Simulation summary

When an ordered monolayer of the amine C8H19N (R-NH2 → RNH2*, R = octyl) on bare Al(111) (3.63 molecules per nm², 1 per cell) is calculated with rev-vdW-DF2 (remark: this kind of calculation missed its lab check; such changes were mostly too negative; a thicker slab binds a little more weakly), the change in work function on coating is -2.40 eV.
When the band of the C-C stretch of CH3 bonded to C (mixed with the skeletal bend at C bonded to three C and Hf; one mode per cell) at the reacting site after the step O-H* + Hf(MeCp)2Me(OMe) → O-Hf(MeCp)2(OMe)* + CH4 on low-cristobalite SiO2(101) (single-silanol coverage: 4.9 nm⁻²) (A_cell = 1.6 nm²) is calculated with rev-vdW-DF2 (remark: such values missed their lab check in r2SCAN+rVV10; the product may have lower forms), the harmonic wavenumber is 629 cm-1.
We ran HSE06//r2SCAN+rVV10 on a single sodium adatom on the chlorine-terminated (111) surface of silicon (one chlorine atom per top-layer atom) (remark: the same calculation in r2SCAN+rVV10 missed its lab check on barriers; the program warned about an electronic state; may depend on the cell and k-mesh) and found that its hopping diffusion barrier in the easiest direction is 0.161 eV.
We ran ωB97M-V//ωB97X-D3(BJ) on the tert-butyl-cation channel of electron-impact ionization of gaseous Sb(tBu)Cl2, e⁻ + Sb(tBu)Cl2 → SbCl2 + (CH3)3C⁺ + 2 e⁻ (remark: not checked against measurements) and found that its thermochemical threshold energy at 0 K is 8.86 eV.
When the reaction Al(N(CH3)2)* → Al* + N(CH3)2* on Al/Ru-terminated RuAl(110) is calculated with rev-vdW-DF2 (remark: this method missed its lab check), the activation barrier from the adsorbed reactant is 0.77 eV.
We ran LAK on r2SCAN geometries on an In atom (bonded to 5 O; 3.94 Å from the defect) at an O vacancy (charge 0; the missing O was bonded to 2 In and 1 Ga; nearest metals In at 1.7 Å, In at 1.9 Å, Ga at 2.0 Å, In at 3.6 Å and In at 3.8 Å) in amorphous oxide of In and Ga in the atomic ratio 2:1 (remark: such values missed their lab check, which had only other elements; a learned potential made the glass) and found that its quadrupole coupling C_Q of ¹¹⁵In is 317 MHz.
When Ni at the coincidence interface of Cu(111) with Ti(0001) (one solute atom per 0.66 nm², matched at 4:3 surface cells, rotated by 30°, Ti strained by -0.6% and -0.6%) is calculated with GGA-PBEsol (remark: the same calculation in r2SCAN missed its lab check; an idealized interface, with no sites tried inside the Ti; the conductor would break within itself first), the Rice-Wang change in the work of separation per solute atom (negative if embrittling) (solute on the Ti fracture surface) is 0.12 eV.
We ran r2SCAN+rVV10 on a C atom (bonded to H and 2 N; C-N 1.32 to 1.34 Å) of intact adsorbed 1,2,4-triazole on Co(0001) (clean surface) (θ = 1.19 nm⁻²) and found that its bond length C-H is 1.08 Å and its height above the adsorbate-free surface's top heavy atom is 4.2 Å.
When interstitial O near the interface of amorphous Al2O3 on amorphous SiO2 (4.7 Å into the amorphous Al2O3 from interface 1, bonded to 2 Al + 1 O at charge +1, bonded to 3 Al at charge -2) is calculated with TASK (remark: one site in one model; includes a wider rearrangement of the stack; not converged with the cell's size; its depth differs with its charge; the same calculation in HSE06 missed its lab check), the effective correlation energy U (charge 0) is 1.98 eV.
When the reaction Hf-O + NH3 → Hf-NH2 + H-O of one molecule with one Hf-O bond in amorphous HfAl2O5 (at one 2.12 Å bond picked as typical, with the attacked Hf bonded to 6 O, and the leaving O to 2 Al and 1 Hf at angles of 117° and 132° to the bond) is calculated with rev-vdW-DF2 on r2SCAN+rVV10 geometries (remark: not checked against measurements; a learned potential made the glass; other bonds change too; the search is unsure in glasses with a metal), the energy of the molecule beside the bond before it reacts (relative to the free gas and the empty glass) is 0.55 eV.
We ran r²SCAN on S on Ge's site at the 30° Shockley partial in Ge (Fd-3m) (Burgers vector 1/6⟨112⟩, line along ⟨110⟩, glide plane (111), core structure: glide set, with its core atoms paired along the line, one defect per 16.1 Å of line) (remark: not checked against measurements) and found that its transition level above the bulk valence band (+2/+1, in the bulk) is 0.09 eV and its transition level above the bulk valence band (+1/0, in the bulk) is 0.31 eV.
When gallium-site calcium next to gallium-site scandium (CaGa–ScGa) in hexagonal gallium(III) nitride (charge 0, spin 1/2, about C1 symmetry, nucleus: Ga with 4 N at 1.92 to 1.96 Å, 1.96 Å from the atom with the most spin, the higher in isotropic coupling's size of 2 such) is calculated with r2SCAN on HSE06 geometries, the quadrupole coupling eQVzz/h of ⁶⁹Ga is 18.4 MHz and the net spin on the atom (in its Voronoi cell) is -0.008 electrons.
We ran ωB97X-D3(BJ) on the vapor-phase oxidative addition (OA) step Ir(CH2CHCH2)(CO)3 + N2H4 → Ir(CH2CHCH2)(NH2)2(CO)3 and found that its Hirshfeld charge on the Ir in the first reactant is 0.07 e, its N-N distance (reacting bond in the second reactant) is 1.42 Å, its N-N Mayer bond order (reacting bond in the second reactant) is 1.08 and its Hirshfeld charge on the N at the reaction site in the second reactant is -0.23 e.
When an As dangling bond (backed by two Ga and one In) near the interface of Al2O3 on In0.5Ga0.5As(110) (1.1 Å into the In0.5Ga0.5As from interface 2, the lower (110) face of In0.5Ga0.5As against Al2O3, total charge +1, reaction: As-H + H on an anion → bare As + H2) is calculated with r²SCAN (remark: one path at one site in one model; may include a change elsewhere in the stack; only H's modes are counted; not checked against measurements), the zero-point correction to the forward barrier (with hydrogen) is -0.172 eV, the zero-point correction to the forward barrier (with deuterium) is -0.122 eV, the zero-point correction to the reverse barrier (with hydrogen) is -0.074 eV, the zero-point correction to the reverse barrier (with deuterium) is -0.053 eV, the zero-point correction to the reaction energy (with hydrogen) is -0.098 eV and the zero-point correction to the reaction energy (with deuterium) is -0.069 eV.
When an In atom (neighbours O at 2.09, 2.19, 2.26 and 2.30 Å; nearest metal Zn at 2.90 Å; 1.79 Å from the defect) with the most spin in its sphere at an O vacancy with one H 2.4 Å away (charge 0; as H on metal; the missing O was bonded to 2 In and 2 Zn; the metals nearest to the vacant site are In at 1.8 Å, In at 2.0 Å, In at 2.5 Å, Zn at 2.5 Å and Zn at 2.8 Å) in amorphous InGaZnO_x (In/Ga/Zn molar ratio 5/1/6) is calculated with HSE06 on r2SCAN geometries (remark: a learned potential made the glass; it may ionize in a larger cell; this form is never the stable one in HSE06), the net s spin on the atom (in its PAW sphere) is 0.101 electrons, the net p spin on the atom (in its PAW sphere) is 0.056 electrons and the net d spin on the atom (in its PAW sphere) is 0.011 electrons.
We ran r2SCAN with half a core hole on an O atom (neighbours Zn at 1.98 Å (which has 4 O), In at 2.18 Å (5 O), In at 2.23 Å (6 O), Zn at 2.24 Å (3 O); 3.2 Å from the defect) at an O vacancy (charge 0; the missing O was bonded to 3 Zn; nearest metals Zn at 1.5 Å, Zn at 1.7 Å, Zn at 1.7 Å, Zn at 2.9 Å and Zn at 3.2 Å) in amorphous oxide of In and Zn in the atomic ratio 1:2 (remark: such values missed their lab check; a learned potential made the glass) and found that its shift of the onset of the O K-edge absorption (relative to the same atom without the defect) is -0.34 eV and its shift of the centroid of the O K-edge absorption (relative to the same atom without the defect) is -0.20 eV.
When the band of the symmetric Zn-F stretch of F bonded to two Zn (4 modes per cell) on fluorinated wurtzite ZnO(10-10), with 11.9 F per nm² (A_cell = 1.3 nm²) is calculated with rev-vdW-DF2 (remark: such values missed their lab check in r2SCAN+rVV10), the harmonic wavenumber (intensity-weighted mean) is 423 cm-1.
When MoBr on Si-terminated Mo3Si(110) with 14.8 preadsorbed Si atoms per nm² (lateral cell area: 1.35 nm²) is calculated with rev-vdW-DF2 (remark: the surface itself rearranges; the layer has a lower arrangement that the search missed), the shortest bond from adsorbate Mo to surface Si is 2.40 Å, the shortest bond from adsorbate Mo to surface Mo is 3.27 Å and the Mo-Br bond length within the adsorbate is 2.45 Å.
When gaseous TiH(iPr)3 (name: hydridotriisopropyltitanium) is calculated with binary-encounter-Bethe (BEB) theory on G0W0 levels//ωB97X-D3(BJ) (remark: not checked against measurements), the peak total electron-impact ionization cross section is 32.7 Å² and the electron energy at the peak of the ionization cross section is 70 eV.
When the reaction Ir(C2H4)2(Cp)* → Ir(C2H4)2* + (Cp)* on Ir(211) is calculated with RPBE//rev-vdW-DF2 (remark: the saddle has no imaginary mode on a rigid slab; it probably has a faster way to split), the energy of the transition state relative to the gas-phase reactant is -2.33 eV.
When an O atom (bonded to 1 In, 1 Ga and 2 Zn; 2.40 Å from the defect) at an O vacancy holding one H (charge -1; as H on metal; the missing O was bonded to 1 In, 1 Ga and 1 Zn; nearest metals Ga at 1.5 Å, In at 1.9 Å, Zn at 2.4 Å, Ga at 3.4 Å and Ga at 3.6 Å) in amorphous InGaZnO_x (In/Ga/Zn molar ratio 2/1/1) is calculated with r²SCAN (remark: such values missed their lab check; a learned potential made the glass; it may ionize in a larger cell; metals trap two of the electrons, and in HSE06 such forms are almost never as stable as charge +1), the quadrupole coupling C_Q of ¹⁷O is 3.80 MHz and the field-gradient asymmetry η is 0.12.
When an O atom (bonded to 3 Ga; 2.48 Å from the defect) at interstitial H (charge -1; as a hydroxyl; nearest metals Ga at 2.3 Å, Ga at 2.6 Å, Zn at 2.6 Å, Ga at 2.7 Å and In at 2.9 Å) in amorphous InGaZnO_x (In/Ga/Zn molar ratio 3/2/1) is calculated with LAK on r2SCAN geometries (remark: such values missed their lab check; a learned potential made the glass; it may ionize in a larger cell; metals trap two of the electrons, and in HSE06 such forms are almost never as stable as charge +1), the quadrupole coupling C_Q of ¹⁷O is 5.20 MHz.
We ran r²SCAN on an O atom (bonded to 3 Zn; 3.44 Å from the defect) at interstitial H (charge -1; as a hydroxyl; nearest metals Zn at 2.4 Å, Ga at 2.6 Å, Zn at 2.6 Å, Ga at 2.6 Å and Zn at 3.0 Å) in amorphous Ga-Zn oxide (Ga:Zn = 1:2) (remark: not checked against measurements; a learned potential made the glass; metals trap two of the electrons, and in HSE06 such forms are almost never as stable as charge +1; without the cell's charged background, about 0.2 eV higher per unit of positive charge; with the core hole its sign may differ) and found that its initial-state O 1s binding-energy shift (relative to its element's mean in the defect-free film) is -0.65 eV and its initial-state O 1s binding-energy shift (relative to the same atom without the defect) is -0.39 eV.
When the ligand-exchange reaction SiH(CH3)2(N(CH3)2) + AlH3 → SiH2(CH3)(N(CH3)2) + AlH2(CH3) in the gas phase is calculated with transition-state theory with Eckart tunneling on ωB97M-V//ωB97X-D3(BJ) (remark: not checked against measurements), the log10 of the reaction probability per collision (100 °C, high-pressure limit) is -13.6, the log10 of the reaction probability per collision (200 °C, high-pressure limit) is -11.9, the log10 of the reaction probability per collision (300 °C, high-pressure limit) is -10.8 and the log10 of the reaction probability per collision (400 °C, high-pressure limit) is -10.0.
When Al on Zn's site next to N on Te's site in ZnTe (F-43m) (charge 0, C3v symmetry, local vibrational mode: the 2nd highest of 4 found about its light atoms, 2-fold degenerate) is calculated with r²SCAN (remark: further local modes may be missing), the share of the mode's kinetic energy (on the defect's N) is 0.93 and the share of the mode's kinetic energy (on the defect's Al) is 0.02.
We ran LAK on r2SCAN geometries on InAlP2 (P-4m2) with C on 3.12% of the P sites (6.8×10²⁰ cm⁻³) (ordered alloy, periodic array of neutral dopants, at the undoped r2SCAN lattice, no spin-orbit coupling) (remark: not checked against measurements) and found that its Fermi level below the valence band edge is 0.192 eV and its Fermi level below the conduction band edge is 2.507 eV.
We ran transition-state theory with Eckart tunneling on r2SCAN-D4//ωB97X-D3(BJ) on the gas-phase protolysis SiHCl2OCH3 + CH3OH → SiHCl(OCH3)2 + HCl (remark: the same calculation in ωB97M-V missed its lab check on rates; part of the path wasn't followed, so the barrier may be higher) and found that its log10 of the rate constant in cm³ molecule⁻¹ s⁻¹ (100 °C, high-pressure limit) is -21.0, its log10 of the rate constant in cm³ molecule⁻¹ s⁻¹ (200 °C, high-pressure limit) is -19.7, its log10 of the rate constant in cm³ molecule⁻¹ s⁻¹ (300 °C, high-pressure limit) is -18.8 and its log10 of the rate constant in cm³ molecule⁻¹ s⁻¹ (400 °C, high-pressure limit) is -18.2.
We ran ωB97X-D3(BJ) on the reactant complex of the gas-phase protolysis MoO2Br2 + CH3CH2OH → MoO2(CH3CH2O)Br + HBr (singlet) and found that its H-Br distance (bond that the reaction forms) is 2.63 Å and its H-Br Mayer bond order (bond that the reaction forms) is 0.00.
When an O atom (bonded to 2 Si at 1.62 to 1.65 Å with an angle of 122°; 2.3 Å from the defect's centre; 3.0 Å into the amorphous SiO2 from the interface at the Si face (0001) of 4H-SiC) at a Si dangling bond (backed by three O) with added Cl (charge 0; 5.0 Å into the amorphous SiO2 from the interface at the Si face (0001) of 4H-SiC) in a stack of SiO2 on 4H-SiC(0001) and (000-1) is calculated with HSE06 ΔSCF (remark: atoms' shifts narrowly missed their lab check; one small model of the interface), the core-level O 1s binding-energy shift (relative to the mean line inside the amorphous SiO2 without the defect) is 0.03 eV.
When a W atom (bonded to 2 O at 2.10 to 2.17 Å and 7 W at 2.64 to 3.19 Å; bonded to the added O; in the electrode's outer plane) at interstitial O (1.4 Å outside the electrode's outer plane) in a stack of amorphous Al2O3 sandwiched between W(110) electrodes with 6.2 additional O atoms/nm² is calculated with PBEsol ΔSCF on r2SCAN geometries (remark: atoms' shifts narrowly missed their lab check; one small model of the interface; the stack has a lower, rebuilt form), the core-level W 4f binding-energy shift (relative to the same atom without the defect) is 0.32 eV, the initial-state part of the W 4f shift (relative to the same atom without the defect) is 0.34 eV and the final-state (screening) part of the W 4f shift (relative to the same atom without the defect) is -0.02 eV.
We ran ωB97M-V//r2SCAN+rVV10 on the reaction Ba* + 2 F* + 2 CH3OH(g) → Ba vacancy + Ba(OCH3)2(g) + 2 HF(g) at a top Ba atom (originally bonded to 7 F) on BaF2(111) slab (A = 1.48 nm² per surface cell) (remark: r2SCAN+rVV10 missed its lab check on which materials etch) and found that its overall reaction energy per atom removed is 7.70 eV.
We ran TASK on r2SCAN+rVV10 geometries on HfS2 (P-3m1) with As on 1.04% of the S sites (3.1×10²⁰ cm⁻³) (bulk layered crystal, periodic array of neutral dopants, at the undoped r2SCAN+rVV10 lattice, no spin-orbit coupling) (remark: not checked against measurements; one dopant per cell can't show mixed charge states) and found that its number of free carriers per dopant in the host's bands is 0.00.